Calculated properties

According to r²SCAN+U, triclinic Cr(BF4)F2 (space group P-1, no. 2) has a magnetic moment per atom of 0.0 μ_B/atom.

At the r²SCAN+U level, rhombohedral Mn2HfF12 (space group R-3, no. 148) shows a ρ_calc of 4.08 g cm⁻³ and a ΔE vs. competing phases of 59 meV per atom.

According to DFT-r2SCAN, monoclinic Mn2O(PO4) (space group C2/c, no. 15) has a magnetic moment per atom of 0.0 μ_B/atom.

At the DFT-r2SCAN level, orthorhombic Al2Si (space group Cmcm, no. 63) shows a formation enthalpy of 0.0 eV atom⁻¹.

At the DFT-r2SCAN level, cubic FeRuAl2 (space group Fm-3m, no. 225) shows a formation enthalpy of -0.5 eV atom⁻¹.

At the DFT-r2SCAN level, orthorhombic Mn3CoGa2 (space group Cmmm, no. 65) shows a magnetic moment per atom of 2.1 μ_B/atom.

At the r²SCAN+rVV10 level, orthorhombic MnZn2Ga2P4 (space group Pbcm, no. 57) shows a calculated minimum vertical gap between the valence and conduction bands of 0.78 eV.

According to DFT-r2SCAN, orthorhombic NiMoN2 (space group Amm2, no. 38) has a G of 133 GPa and a tensile modulus of 347 GPa.

According to DFT-r2SCAN, triclinic MnAl3Ge (space group P-1, no. 2) has a highest magnetic moment on any atom of 3.10 μB, a μ_0M_s of 0.00 T, an abs(P(E_F)) of 0.00 % and an energy change from FM to the most stable non-FM ordering of -90 meV per magnetic atom.

According to r²SCAN+rVV10, orthorhombic Th5AuSiAs3 (010) (space group Imm2, no. 44) has a workfunction of 3.4 eV.

According to DFT-r2SCAN, tetragonal CuInGe2As4 (space group I-4, no. 82) has an atomic volume of 23 Å^3/atom.

At the r²SCAN+U level, rhombohedral MgNi2CoO6 (space group R3, no. 146) shows a G of 100 GPa and a tensile modulus of 258 GPa.

At the DFT-r2SCAN level, Fe7Sn (space group Im-3m) shows a bulk modulus K of 158 GPa.

At the r²SCAN+rVV10 level, orthorhombic BiNbO5 (space group Immm, no. 71) shows a magnetic moment per atom of 0.0 μ_B/atom.

At the PBEsol+DMFT at 1200 K with a fixed double counting level, orthorhombic YFe10Ge2 (space group Immm, no. 71) (double counting: fixed, kelvin: 1200) shows a minimum of the magnetic-ion character at the VBM and at the CBM (DMFT, 0 if gapless or if the gap is set by a wide band) of 0.00 %.

At the r²SCAN+rVV10 level, rhombohedral Y2SbTeCl (space group R3m, no. 160) shows a G of 19 GPa and a tensile modulus of 47 GPa.

According to r²SCAN+rVV10, trigonal HfNbSe4 (space group P3m1, no. 156) has an atomic volume of 24 Å^3/atom.

At the r²SCAN+rVV10 level, cubic SrVO3 (space group Pm-3m, no. 221) (remark: the magnetic order is undecided) shows a magnetic moment per atom of 0.2 μ_B/atom.

At the DFT-r2SCAN level, monoclinic CaAl5P3 (space group Pm, no. 6) shows a ρ_calc of 2.30 g cm⁻³, a ΔE vs. competing phases of 257 meV per atom, a cohesive energy of 3.77 eV atom⁻¹ and a total density of states (TDOS) at E_F of 0.10 per eV per atom.

According to DFT-r2SCAN, monoclinic ZnAl2Se4 (space group Cm, no. 8) has a bulk modulus K of 24 GPa. Experiment gives ZnAl2Se4 (defect chalcopyrite, I-4) a bulk modulus of 43.7 GPa (second-order Birch-Murnaghan fit, high-pressure X-ray diffraction).

According to r²SCAN+rVV10, triclinic MnCu4C2S2 (space group P-1, no. 2) has a ρ_calc of 5.20 g cm⁻³, a ΔE vs. competing phases of 93 meV per atom, a cohesive energy of 4.84 eV atom⁻¹ and a total density of states (TDOS) at E_F of 0.21 per eV per atom.

According to DFT-r2SCAN, Pd4H3 (space group Pm-3m) has a bulk modulus K of 184 GPa.

At the DFT-r2SCAN level, rhombohedral LiMgSc3V2N6 (space group R3m, no. 160) shows a formation enthalpy of -1.5 eV atom⁻¹.

At the r²SCAN+rVV10 level, tetragonal Ag3AlP2 (space group I-42d, no. 122) shows an atomic volume of 18 Å^3/atom.

At the DFT-r2SCAN level, monoclinic V2Fe2C3 (10-2) (space group C2/m, no. 12) shows a workfunction of 4.3 eV.

At the r²SCAN+rVV10 level, Ca2CuSb (space group Fm-3m) shows a formation enthalpy of -0.6 eV atom⁻¹.

At the DFT-r2SCAN level, orthorhombic BiCu3O6 (space group Cmmm, no. 65) shows a bulk modulus K of 164 GPa.

At the DFT-r2SCAN level, tetragonal Ca4MgPdSi2 (space group I4/mcm, no. 140) shows a formation enthalpy of -0.5 eV atom⁻¹.

At the DFT-r2SCAN level, tetragonal LuYCo2C2 (space group P42/mcm, no. 132) shows an atomic volume of 15 Å^3/atom.

At the DFT-r2SCAN level, orthorhombic MnFe4IrGa2 (space group Pmm2, no. 25) shows a ρ_calc of 9.78 g cm⁻³, a ΔE vs. competing phases of 88 meV per atom, a cohesive energy of 4.49 eV atom⁻¹ and a total density of states (TDOS) at E_F of 0.66 per eV per atom.

According to DFT-r2SCAN, orthorhombic CsCuFe2Se4 (space group Ccc2, no. 37) has a ρ_calc of 4.28 g cm⁻³, a ΔE vs. competing phases of 2 meV per atom and a cohesive energy of 3.69 eV atom⁻¹.

According to DFT-r2SCAN, trigonal Nb4Mn6BeZn (10-12) (space group P-3m1, no. 164) has a γ_surf of 2.4 J/m2.